Crystal & Space group & Method & Theoretical density [g/cm^3] & ΔE vs. competing phases [meV/atom] & E_coh [eV/atom] \\
\hline
Ba3Sb2O3 & P63mc, hexagonal & r2SCAN & 5.39 & 35 & 4.55 \\